{"compound": "ligand-exchange channel of the gas-phase NbF5 + SiH3N(CH3)2 reaction leading to Nb(N(CH3)2)F4 + SiH3F", "method": "r²SCAN-D4 on a saddle from the learned potential OrbMol-v2", "remark": "not checked against measurements; DFT didn't confirm this saddle", "relative electronic energy ΔE of the singlet TS (separated reactants as zero) [kJ/mol]": -24.3}
{"compound": "gas-phase ligand exchange InCp + AlCl3 → InCl + AlCpCl2", "method": "r²SCAN-D4 on a saddle from the learned potential OrbMol-v2", "remark": "not checked against measurements; DFT didn't confirm this saddle", "electronic energy of the transition structure in step 1 of the 2-step singlet mechanism referenced to the isolated reactants [kJ/mol]": -78.4}
{"compound": "gas-phase ligand exchange IrCp(CO)2 + Al(CH3)3 → Ir(CH3)(CO)2 + Al(CH3)2Cp", "method": "PBE0-D3(BJ) on a saddle from the learned potential OrbMol-v2", "remark": "not checked against measurements; DFT didn't confirm this saddle", "electronic energy of the transition structure in step 2 of the 2-step singlet mechanism referenced to the isolated reactants [kJ/mol]": -4.8}
{"compound": "WO2Cl2 + SiF2 → WO2(SiClF2)Cl (insertion, gas phase)", "method": "PW6B95-D3(BJ) on a saddle from the learned potential OrbMol-v2", "remark": "not checked against measurements; DFT didn't confirm this saddle", "relative electronic energy ΔE of the singlet TS (separated reactants as zero) [kJ/mol]": -11.4}
{"compound": "the gas-phase ligand exchange MoCl4 + Al(CH3)3 → Mo(CH3)Cl3 + Al(CH3)2Cl", "method": "PBE0-D3(BJ) on a saddle from the learned potential OrbMol-v2", "remark": "not checked against measurements; DFT didn't confirm this saddle", "transition-state electronic energy relative to the separated reactants (triplet path, step 2 of 2) [kJ/mol]": -89.3}
{"compound": "gas-phase silylation reaction MoF6 + SiH4 → Mo(SiH3)F5 + HF", "method": "ωB97M-V on a saddle from the learned potential OrbMol-v2", "remark": "not checked against measurements; DFT didn't confirm this saddle", "relative electronic energy ΔE of the singlet TS (separated reactants as zero) [kJ/mol]": 179.5}
{"compound": "gas-phase reaction HfI4 + SiH3OSiOSiH3 → Hf(SiI(OSiH3)2)I3", "system": "second reactant: a molecular model of a twofold Si, which is a silylene; surface modeled: silica", "method": "ωB97M-V on a saddle from the learned potential OrbMol-v2", "remark": "not checked against measurements; DFT didn't confirm this saddle", "relative electronic energy ΔE of the singlet TS (separated reactants as zero) [kJ/mol]": -73.8}
{"compound": "Rh(CH2CHCH2)3 + Al(C2H5)3 → Rh(CH2CHCH2)2(C2H5) + Al(CH2CHCH2)(C2H5)2 (gas-phase ligand exchange)", "method": "r²SCAN-D4 on a saddle from the learned potential OrbMol-v2", "remark": "not checked against measurements; DFT didn't confirm this saddle", "electronic energy of the transition structure in step 2 of the 2-step singlet mechanism referenced to the isolated reactants [kJ/mol]": 33.2}
{"compound": "SiCl(CH3)3 + Zn(C2H5)2 → SiCl(CH2CH3)(CH3)2 + Zn(C2H5)(CH3) (gas-phase ligand exchange)", "method": "ωB97M-V on a saddle from the learned potential OrbMol-v2", "remark": "not checked against measurements; DFT didn't confirm this saddle", "relative electronic energy ΔE of the singlet TS (separated reactants as zero) [kJ/mol]": 161.7}
{"compound": "the gas-phase ligand exchange Rh(C2H4)2(acac) + Al(CH3)3 → Rh(C2H4)2(CH3) + Al(acac)(CH3)2", "system": "acac: acetylacetonate", "method": "PW6B95-D3(BJ) on a saddle from the learned potential OrbMol-v2", "remark": "not checked against measurements; DFT didn't confirm this saddle; a far lower saddle may exist", "electronic energy of the transition structure in step 1 of the 2-step singlet mechanism referenced to the isolated reactants [kJ/mol]": -73.7}
{"compound": "oxidative addition reaction RhCl(PF3) + N2H4 → Rh(NH2)2Cl(PF3) in the gas phase", "method": "ωB97M-V on a saddle from the learned potential OrbMol-v2", "remark": "not checked against measurements; DFT didn't confirm this saddle", "electronic energy of the transition structure in step 2 of the 2-step singlet mechanism referenced to the isolated reactants [kJ/mol]": -0.3}
{"compound": "Rh(CH2CHCH2)3 + AlH3 → RhH(CH2CHCH2)2 + AlH2(CH2CHCH2) (gas-phase ligand exchange)", "method": "r²SCAN-D4 on a saddle from the learned potential OrbMol-v2", "remark": "not checked against measurements; DFT didn't confirm this saddle", "electronic energy of the transition structure in step 2 of the 2-step singlet mechanism referenced to the isolated reactants [kJ/mol]": -47.6}
{"compound": "RhCl(CO)2 + Zn(C2H5)2 → Rh(C2H5)(CO)2 + Zn(C2H5)Cl (gas-phase ligand exchange)", "method": "ωB97M-V on a saddle from the learned potential OrbMol-v2", "remark": "not checked against measurements; DFT didn't confirm this saddle", "electronic energy of the transition structure in step 2 of the 2-step singlet mechanism referenced to the isolated reactants [kJ/mol]": -161.7}
{"compound": "oxidative addition reaction CuCl + H2O → CuH(OH)Cl in the gas phase", "method": "PBE0-D3(BJ) on a saddle from the learned potential OrbMol-v2", "remark": "not checked against measurements; DFT didn't confirm this saddle", "relative electronic energy ΔE of the singlet TS (separated reactants as zero) [kJ/mol]": 118.1}
{"compound": "WCl6 + BH3 → WHCl5 + BH2Cl (gas-phase ligand exchange)", "method": "r²SCAN-D4 on a saddle from the learned potential OrbMol-v2", "remark": "not checked against measurements; DFT didn't confirm this saddle", "electronic energy of the transition structure in step 2 of the 2-step singlet mechanism referenced to the isolated reactants [kJ/mol]": -27.2}
{"compound": "gas-phase oxygen transfer RhCp + N2O → RhOCp + N2", "method": "r²SCAN-D4 on a saddle from the learned potential OrbMol-v2", "remark": "not checked against measurements; DFT didn't confirm this saddle", "relative electronic energy ΔE of the singlet TS (separated reactants as zero) [kJ/mol]": -63.5}
{"compound": "oxidative addition reaction CuI + SiH2Cl2 → CuH(SiHCl2)I in the gas phase", "method": "PW6B95-D3(BJ) on a saddle from the learned potential OrbMol-v2", "remark": "not checked against measurements; DFT didn't confirm this saddle", "transition-state electronic energy relative to the separated reactants (triplet path) [kJ/mol]": 248.0}
{"compound": "oxidative addition reaction NiCl2 + H2 → NiH2Cl2 in the gas phase", "method": "ωB97M-V on a saddle from the learned potential OrbMol-v2", "remark": "not checked against measurements; DFT didn't confirm this saddle", "transition-state electronic energy relative to the separated reactants (quintet path, step 1 of 2) [kJ/mol]": 533.5, "transition-state electronic energy relative to the separated reactants (quintet path, step 2 of 2) [kJ/mol]": 429.9}
{"compound": "homogeneous gas reaction NbI5 + H → NbI4 + HI (abstraction by H)", "method": "ωB97M-V on a saddle from the learned potential OrbMol-v2", "remark": "not checked against measurements; DFT didn't confirm this saddle", "electronic energy of the doublet transition state relative to the separated reactants [kJ/mol]": 15.3}
{"compound": "IrH(CO)4 + SiH2 → Ir(SiH3)(CO)4 (insertion, gas phase)", "method": "PBE0-D3(BJ) on a saddle from the learned potential OrbMol-v2", "remark": "not checked against measurements; DFT didn't confirm this saddle", "relative electronic energy ΔE of the singlet TS (separated reactants as zero) [kJ/mol]": -22.0}
{"compound": "Zn(CH3)2 + SiCl2 → Zn(SiCl2CH3)(CH3) (insertion, gas phase)", "method": "r²SCAN-D4 on a saddle from the learned potential OrbMol-v2", "remark": "not checked against measurements; DFT didn't confirm this saddle", "relative electronic energy ΔE of the singlet TS (separated reactants as zero) [kJ/mol]": -37.0}
{"compound": "gas-phase abstraction pathway from Al(CH3)2Cl + SiCl3 to Al(CH3)2 + SiCl4", "method": "PBE0-D3(BJ) on a saddle from the learned potential OrbMol-v2", "remark": "not checked against measurements; DFT didn't confirm this saddle", "electronic energy of the doublet transition state relative to the separated reactants [kJ/mol]": -1.9}
{"compound": "gas-phase oxidative addition Ru(cymene) + SiH4 → RuH(cymene)(SiH3)", "system": "cymene: p-cymene", "method": "ωB97M-V on a saddle from the learned potential OrbMol-v2", "remark": "not checked against measurements; DFT didn't confirm this saddle", "relative electronic energy ΔE of the singlet TS (separated reactants as zero) [kJ/mol]": 41.6}
{"compound": "the gas-phase insertion CrO2Cl2 + SiH2 → CrO2(SiH2Cl)Cl", "method": "r²SCAN-D4 on a saddle from the learned potential OrbMol-v2", "remark": "not checked against measurements; DFT didn't confirm this saddle", "electronic energy of the transition structure in step 1 of the 2-step singlet mechanism referenced to the isolated reactants [kJ/mol]": -96.2, "electronic energy of the transition structure in step 2 of the 2-step singlet mechanism referenced to the isolated reactants [kJ/mol]": -212.1}
{"compound": "gas-phase silylation reaction WOCl4 + Si2H6 → WO(SiH3)Cl3 + SiH3Cl", "method": "PW6B95-D3(BJ) on a saddle from the learned potential OrbMol-v2", "remark": "not checked against measurements; DFT didn't confirm this saddle", "relative electronic energy ΔE of the singlet TS (separated reactants as zero) [kJ/mol]": 107.4}
{"compound": "TiI4 + Al(CH3)3 → Ti(CH3)I3 + Al(CH3)2I (gas-phase ligand exchange)", "method": "ωB97M-V on a saddle from the learned potential OrbMol-v2", "remark": "not checked against measurements; DFT didn't confirm this saddle", "electronic energy of the transition structure in step 2 of the 2-step singlet mechanism referenced to the isolated reactants [kJ/mol]": -30.1}
{"compound": "gas-phase oxidative addition Ru(cymene) + H2 → RuH2(cymene)", "system": "cymene: p-cymene", "method": "ωB97M-V on a saddle from the learned potential OrbMol-v2", "remark": "not checked against measurements; DFT didn't confirm this saddle", "transition-state electronic energy relative to the separated reactants (triplet path, step 1 of 2) [kJ/mol]": -11.2}
{"compound": "the gas-phase ligand exchange IrF6 + Zn(C2H5)2 → Ir(C2H5)F5 + Zn(C2H5)F", "method": "r²SCAN-D4 on a saddle from the learned potential OrbMol-v2", "remark": "not checked against measurements; DFT didn't confirm this saddle; strong spin-orbit coupling is left out", "transition-state electronic energy relative to the separated reactants (quartet path, step 1 of 2) [kJ/mol]": -124.5}
{"compound": "gas-phase oxidative addition Ru(Me-amd)2(CO) + HCl → RuH(Me-amd)2Cl(CO)", "system": "Me-amd: N,N'-dimethylacetamidinate", "method": "PBE0-D3(BJ) on a saddle from the learned potential OrbMol-v2", "remark": "not checked against measurements; DFT didn't confirm this saddle", "electronic energy of the transition structure in step 2 of the 2-step singlet mechanism referenced to the isolated reactants [kJ/mol]": -38.9}
{"compound": "the gas-phase oxidative addition RhCp + HCl → RhHCpCl", "method": "PW6B95-D3(BJ) on a saddle from the learned potential OrbMol-v2", "remark": "not checked against measurements; DFT didn't confirm this saddle", "transition-state electronic energy relative to the separated reactants (triplet path, step 2 of 2) [kJ/mol]": -63.2}